[r²SCAN] NaBa3Ti5Ta3O21 [#36]: magnetic moment per atom = 0.00 μB per atom
[HSEsol] BaMgO2 [#152]: magnetic moment per atom = 0.00 μB per atom
[r2SCAN+rVV10] Nd5CuBi3 [#193] (remark: 4f moments left out; the magnetic order is undecided): magnetic moment per atom = 0.10 μB per atom
[r2SCAN+D4] Hf2Se3S3 [#6]: magnetic moment per atom = 0.00 μB per atom
[HSE06+D3] Ag2SnTeS2 [#36]: magnetic moment per atom = 0.00 μB per atom
[r²SCAN] Ti2Ta3Mo4 [#139] (remark: the magnetic order is undecided): magnetic moment per atom = 0.09 μB per atom
[r²SCAN] Sr7Pd5 [C2/m]: magnetic moment per atom = 0.00 μB per atom
[HSE] Ti2(PO4)3 [#167]: magnetic moment per atom = 0.06 μB per atom
[r²SCAN] Hf4CN3 [#166]: magnetic moment per atom = 0.00 μB per atom
[r2SCANh] Ca3Al2Ge3O12 [#230]: magnetic moment per atom = 0.00 μB per atom
[r²SCAN] Sr2AgTaO6 [#11]: magnetic moment per atom = 0.00 μB per atom
[HSE] WSeCl3 [#12]: magnetic moment per atom = 0.00 μB per atom
[r2SCAN+rVV10] Tb3AlS6 [#36] (remark: 4f moments left out): magnetic moment per atom = 0.00 μB per atom
[r2SCAN+U] BaV13O18 [#2]: magnetic moment per atom = 0.00 μB per atom
[r2SCAN+rVV10] BaAg2SiSe4 [#23]: magnetic moment per atom = 0.00 μB per atom
[r2SCAN+rVV10] CuMn3Cl8 [#12] (remark: the magnetic order is undecided): magnetic moment per atom = 0.49 μB per atom
[r²SCAN] Ta3VO8 [#8]: magnetic moment per atom = 0.00 μB per atom
[HSE] RbW2O6 [#160]: magnetic moment per atom = 0.11 μB per atom
[r²SCAN] ScNiH4 [#36]: magnetic moment per atom = 0.00 μB per atom
[r²SCAN] SrZnPF [#129]: magnetic moment per atom = 0.00 μB per atom
[r²SCAN] L12 Pt3Ag: magnetic moment per atom = 0.00 μB per atom
[r²SCAN] wolframite-type MgWO4 [P2/c]: magnetic moment per atom = 0.00 μB per atom
[r²SCAN] Ce2Pt3Al5 [#36]: magnetic moment per atom = 0.00 μB per atom
[GGA-PBEsol] Nb5Rh [#65]: magnetic moment per atom = 0.00 μB per atom
[HSE] LaAgZnAs2 [#156]: magnetic moment per atom = 0.00 μB per atom
[r²SCAN] Ti2TcIn [#123]: magnetic moment per atom = 0.00 μB per atom
[r²SCAN] ScAl2Ge2 [#164]: magnetic moment per atom = 0.00 μB per atom
[r²SCAN] Y2Co3Ge5 [#72]: magnetic moment per atom = 0.09 μB per atom
[r2SCAN+rVV10] ZrW2O8 [#12]: magnetic moment per atom = 0.00 μB per atom
[r2SCAN+rVV10] InZr2S4 [#10]: magnetic moment per atom = 0.00 μB per atom
[r2SCAN+rVV10] RaCaF4 [#36]: magnetic moment per atom = 0.00 μB per atom
[GGA-PBEsol] Si2TeSe [Pm]: magnetic moment per atom = 0.00 μB per atom